Calculated properties

With MACE-MPA-0 (machine-learned potential), we obtain for RbPdH₃ (space group P6₃/mmc) (remark: without LO-TO splitting) a highest-frequency Γ mode without LO–TO splitting of 1342 cm-1. With PBEsol, we obtain for BaPb2F6 (space group Immm) (remark: without LO-TO splitting) a highest-frequency Γ mode without LO–TO splitting of 311 cm-1. With rVV10, we obtain for Ge2SSeTe2 (space group P3m1) (on the lattice of Sn2SSeTe2) (remark: without LO-TO splitting) a highest-frequency Γ mode without LO–TO splitting of 214 cm-1. With PBEsol, we obtain for HgF₂ (space group Pnma) (+3% [100] uniaxial strain) (remark: without LO-TO splitting) a highest-frequency Γ mode without LO–TO splitting of 372 cm-1. With r2SCAN, we obtain for MgZn5SSe5 (space group Pm) (remark: without LO-TO splitting) a highest-frequency Γ mode without LO–TO splitting of 343 cm-1. Calculations on ZnAlSbTe (space group R3m) with r2SCAN (remark: without LO-TO splitting) yield a highest-frequency Γ mode without LO–TO splitting of 320 cm-1. Calculations on AcLuS₃ (space group Cmcm) (constrained to the AcLuSe₃ lattice) with PBEsol (remark: without LO-TO splitting) yield a highest-frequency Γ mode without LO–TO splitting of 285 cm-1. With HSE06, we obtain for GeSn₄C (space group Cm) (3 GPa) (remark: without LO-TO splitting) a highest-frequency Γ mode without LO–TO splitting of 642 cm-1. Calculations on Zn₂SnSe₄ (space group I4̄) with MACE-MPA-0 (machine-learned potential) (remark: without LO-TO splitting) yield a highest-frequency Γ mode without LO–TO splitting of 212 cm-1. With r2SCAN, we obtain for Y₂Se₃ (space group Fddd) (remark: without LO-TO splitting) a highest-frequency Γ mode without LO–TO splitting of 230 cm-1. With PBEsol, we obtain for CuSnSbTe (space group R3m) (remark: without LO-TO splitting) a highest-frequency Γ mode without LO–TO splitting of 197 cm-1. Calculations on WH (space group P6₃/mmc) ((0001) biaxial strain, ε = -4.5%) with MACE-MPA-0 (machine-learned potential) (remark: without LO-TO splitting) yield a highest-frequency Γ mode without LO–TO splitting of 1125 cm-1. With r2SCAN, we obtain for La₂YFe₃Si₆ (space group C2/m) (+1.12% shear deformation between [100] and [010]) (remark: without LO-TO splitting) a highest-frequency Γ mode without LO–TO splitting of 390 cm-1. With PBEsol, we obtain for YPd2Ga (space group P63/mmc) (at 9 GPa) (remark: without LO-TO splitting) a highest-frequency Γ mode without LO–TO splitting of 223 cm-1. With PET-OMAD-S (machine-learned potential), we obtain for TiTaMoRh (space group F4̄3m) (remark: without LO-TO splitting) a highest-frequency Γ mode without LO–TO splitting of 236 cm-1. With HSE06, we obtain for NbCo5 (space group P-62m) (remark: doubtful: the cell isn't fully relaxed; without LO-TO splitting) a highest-frequency Γ mode without LO–TO splitting of 360 cm-1. With r2SCAN, we obtain for Sr2HgGe (space group Fm-3m) (remark: without LO-TO splitting) a highest-frequency Γ mode without LO–TO splitting of 122 cm-1. Calculations on SrZn₄S₅ (space group C2/m) with r2SCAN (remark: without LO-TO splitting) yield a highest-frequency Γ mode without LO–TO splitting of 347 cm-1. With r2SCAN, we obtain for CsKPF6 (space group P3m1) (remark: doubtful: it relaxed to a cell whose proportions differ from the given one's by over 8%; without LO-TO splitting) a highest-frequency Γ mode without LO–TO splitting of 611 cm-1. With PBEsol, we obtain for AgInSTe (space group I2₁2₁2₁) (remark: without LO-TO splitting) a highest-frequency Γ mode without LO–TO splitting of 282 cm-1. Calculations on ordered Si₀.₅Sn₀.₅ (space group P6₃mc) with r2SCAN (remark: without LO-TO splitting) yield a highest-frequency Γ mode without LO–TO splitting of 353 cm-1. Calculations on SrCa2LaNi (space group P4/mmm) with PET-OMat-S (machine-learned potential) (remark: without LO-TO splitting) yield a highest-frequency Γ mode without LO–TO splitting of 186 cm-1. Calculations on BeZn₂S₃ (space group Imm2) with PET-MAD-S 1.6 (machine-learned potential) (remark: without LO-TO splitting) yield a highest-frequency Γ mode without LO–TO splitting of 550 cm-1. Calculations on In2Ga4PAs5 (space group Pmm2) (-2.4% uniaxial strain along [001]) with PBEsol (remark: without LO-TO splitting) yield a highest-frequency Γ mode without LO–TO splitting of 358 cm-1. With r2SCAN, we obtain for ordered AlP₀.₅As₀.₂₅Sb₀.₂₅ (space group Pmm2) (1.5 GPa) (remark: without LO-TO splitting) a highest-frequency Γ mode without LO–TO splitting of 414 cm-1. Calculations on MgY₃N (space group Pm3̄m) ((001) biaxial strain, ε = +1.5%) with r2SCAN (remark: without LO-TO splitting) yield a highest-frequency Γ mode without LO–TO splitting of 349 cm-1. With r2SCAN, we obtain for MgGe₂S₂Se (space group Immm) (remark: without LO-TO splitting) a highest-frequency Γ mode without LO–TO splitting of 229 cm-1. Calculations on La4Se3SCl4 (space group Pm) (+1.2% biaxial strain in the (001) plane) with r2SCAN (remark: without LO-TO splitting) yield a highest-frequency Γ mode without LO–TO splitting of 240 cm-1. With r2SCAN, we obtain for Nb₈Pd (space group I4/mmm) (remark: without LO-TO splitting) a highest-frequency Γ mode without LO–TO splitting of 229 cm-1. Calculations on KAgO₂ (space group Pmmm) with HSE06 (remark: without LO-TO splitting) yield a highest-frequency Γ mode without LO–TO splitting of 598 cm-1. Calculations on TaMn₄Ru (space group F4̄3m) with r2SCAN (remark: without LO-TO splitting) yield a highest-frequency Γ mode without LO–TO splitting of 281 cm-1. Calculations on TiPtAl (space group P63/mmc) (+2.4% uniaxial strain along [11-20]) with PET-MAD-S 1.6 (machine-learned potential) (remark: without LO-TO splitting) yield a highest-frequency Γ mode without LO–TO splitting of 333 cm-1.